{"formula": "(0001)-oriented α-quartz (SiO2) with surface fluorine at an areal density of 9.7 atoms/nm²", "case": "etch step (*O)SiF3 + HF(g) + NH3(g) → *OH + NH3(g) + SiF4(g) (HF breaking the last Si-O back bond, with NH3 as the proton's relay; once the site has reacted with 1 HF), 1.44 nm² cell", "xc": "HSE06-D3(BJ)//r²SCAN+rVV10 with a ωB97M-V cluster correction", "remark": "r2SCAN+rVV10 missed its lab check on barriers; a barrierless path may exist", "kinetic barrier relative to an intermediate state [eV]": 0.78, "ΔETS vs. isolated reactants [eV]": -0.21, "Ea,rev (from adsorbed products) [eV]": 0.93, "overall Ea (max. rise from any state to a later one, incl. desorption) [eV]": 1.07}